## Mn_Al defect at the Σ9 (221)[1-10] symmetric tilt GB in CsCl-type NiAl, solute concentration per unit boundary area: 1.35 nm⁻²
PBEsol + Landauer transport results
remark: the same calculation in r2SCAN missed its lab check on pure metals' clean boundaries; a lower structure may exist; what a magnetic solute adds depends strongly on the functional; may not be converged
specific resistance added to the clean boundary's: 0.030 fΩ m²
specific resistance: 1.09 fΩ m²
mean electron reflection probability: 53.8 %
Landauer conductance per area: 0.4919 ×10¹⁵ S/m²